Computed values

rhombohedral Al1 B1 N2 (R3m)
functional: HSE
cell volume per atom: 8.1 Å³/atom

Cl6 Cs2 Fe1 Li1, (110) thin film, t ≈ 14 Å, outermost Cl atoms replaced with Br
functional: GGA-PBEsol
E_vac − E_CBM: 5.70 eV

Au3AgZn4 (R-3m)
functional: GGA-PBEsol
bulk modulus B: 135 GPa

tetragonal B1 Cu1 S2 (I4̄2d), substitutional Al impurity at the B site (Al_B), substituted fraction x = 1/10
functional: PET-OMAD-S (machine-learned potential)
substitution energy E_sub: -1.19 eV

trigonal C3 Nb2 Ta3 Ti1 (P3m1), neutral Ta antisite on the Nb site (Ta_Nb) (site 1 of 2), calculated in a cell of 36 atoms
functional: rMS-RPBEl
DOS within ~0.4 eV of EF: 0.494 states/eV per atom

tetragonal Hf4 N4 Nb1 (I4/m)
functional: rVV10
DOS within ~0.4 eV of EF: 0.336 states/eV per atom

tetragonal Ga1 Ge1 Nb4(101) surface (P4/mcc), 4.0 Å thick
functional: optB88-vdW
remark: doubtful: it includes the strain energy of another functional's geometry
γ_surf: 1.91 J m-2

Ag2CuSnSe4 (I-4), neutral Cu-on-Sn antisite, 32-atom cell, from the pure elements
functional: PET-OMat-S (machine-learned potential)
formation enthalpy: 1.71 eV

W2NiB2 (Immm), S substituting for B, 1 in 14
functional: r2SCAN+SOC
remark: doubtful: it includes the strain energy of another functional's geometry
substitution energy E_sub: 3.51 eV

cubic H1 La1 O1 (F4̄3m), neutral O-site vacancy (V_O), 24-atom supercell, referenced to the pure elements
functional: GGA-PBEsol
formation enthalpy: 6.46 eV

RbCuF3 (P4/mbm)
functional: BEEF-vdW
DOS within ~0.4 eV of EF: 0.296 states/eV per atom

monoclinic Co3 Ni2 Si9 Zn1 (C2/m), pair in the close arrangement
functional: HSE
DOS within ~0.4 eV of EF: 0.249 states/eV per atom